According to a search for hops corrected in HSE06 (with a learned potential, which alone relaxed some or all structures), tungsten trioxide (space group I23) (ion: O, by: vacancy, directions: 3) has a migration barrier for O by vacancies in all three directions, by HSE06 of 0.51 eV.
According to HSE06 (on a learned potential's structures, which DFT didn't relax again where its forces were small, with any size correction from that potential's own relaxations, and in HSE06's lattice), LiNbO3-type nickel titanate (ion: O, by: vacancy, directions: 3) has a migration barrier for O by vacancies in all three directions, by HSE06 of 1.03 eV.
According to a search for hops corrected in HSE06 (with a learned potential, which alone relaxed some or all structures), barium indate (space group Pbam) (ion: O, by: vacancy, directions: 3) (remark: here with no correction for the supercell's size) has a migration barrier for O by vacancies in all three directions, by HSE06 of 0.97 eV.